Computed values

| Crystal | Symmetry | Theory | Result |
|---|---|---|---|
| Cu3Mn | Pmmn | r²SCAN | Mn local moment 3.85 μ_B |
| NpBi2PbO8 | Cmmm | r²SCAN | Pb local moment 0.05 μ_B; Np local moment 0.04 μ_B |
| InY2La | I-4m2 | r²SCAN | La local moment 0.35 μ_B; In local moment -0.05 μ_B |
| NpTl3Li2S6 | C2/m | r²SCAN | Np local moment 0.12 μ_B |
| CsK2YbP2O8 | P-3m1 | r²SCAN | Yb local moment 0.93 μ_B |
| Zn4VHf | F-43m | r²SCAN | Hf local moment 0.05 μ_B; V local moment 2.47 μ_B |
| PaHgPbBr6 | P-31c | r2SCAN+rVV10 | Pa local moment 0.97 μ_B |
| Al8Fe4Hf | I4/mmm | r²SCAN | Hf local moment -0.24 μ_B; Fe local moment 1.84 μ_B |